Computed values

- distorted cubic TaN(100) without adsorbates, surface Ta atom (bonded to 5 N, and to F of the adsorbate; 0.5 Å below the adsorbate-free surface's top heavy atom) beside adsorbed atomic F, θ = 0.65 nm⁻²: r²SCAN ΔSCF on r²SCAN+rVV10 geometries (remark: its lab check passed, but had no case like this; the thin slab distorts; the surface is metastable, as it has a lower form; the slab is probably too thin, so it may be 0.4 eV off; its calibration, in a metal, may not carry over) Ta 4f7/2 core-level binding energy relative to EF (calibrated against one experimental peak) 24.34 eV
- bare Ta(110), surface Ta atom (bonded to 10 Ta, and to N of the adsorbate; 0.3 Å above the adsorbate-free surface's top heavy atom; one of 2 alike) beside reacted SiH(NMe2)3 (split into C6H18N3Si (on Ta) and H (on Ta)), coverage 0.81 per nm²: RPBE ΔSCF on r²SCAN+rVV10 geometries (remark: its lab check passed, but had no case like this; other products may be lower) Ta 4f7/2 core-level binding energy relative to EF (calibrated against one experimental peak) 22.20 eV, Ta 4f7/2 CLS relative to the substrate component 0.63 eV